Calculated properties

At the r2SCAN level, zirconium oxysulfate (space group #129) shows a net magnetization of 0.00 μ_B/atom.

At the r2SCAN+rVV10 level, K3NaAu2As2 (space group P21/m) shows a lowest optical phonon frequency at Γ of 30 1/cm and a top of the phonon spectrum at Γ with the LO–TO correction applied of 234 1/cm.

At the time-dependent r2SCAN level, Ru2Si (space group #62) shows a main EELS peak energy (TDDFT) of 26.9 eV.

According to linear response in PBEsol, Ti6IrPb (space group #200) has an electron-phonon mass enhancement parameter λ of 0.78.